## La$_2$RhIn$_4$Ge$_2$ (No. 139), cell parameters taken from La$_2$RhAl$_4$Ge$_2$
DFT-r2SCAN results
mean NN distance: 2.741 Å
average nearest-neighbor distance at the 11-coordinate In site: 2.955 Å

## CoPtAs (No. 129), cell parameters taken from CoNiAs
DFT-r2SCAN results
mean NN distance: 2.262 Å
average distance from the Pt site to its first coordination shell: 2.325 Å

## ZrMnPt$_2$ (No. 119), spin spiral, turn angle 120°
DFT-PBEsol results
mean NN distance: 2.765 Å

## Co2C (Pnnm), +1.6% uniaxial strain along [001], other dimensions held
DFT-r2SCAN results
mean NN distance: 1.887 Å
shortest C–neighbor distance in the first coordination shell: 1.887 Å
longest C–X distance (X = first-shell neighbor): 1.903 Å